First-principles data

When a Bi-for-Te substitution (6-fold site) in potassium telluride K2Te3 (Pnma, orthorhombic) (site fraction 1/24) is calculated with MS1, the cell spin magnetic moment is 0.996 μ_B and the maximum spin magnetic moment on a single atom is 0.290 μ_B.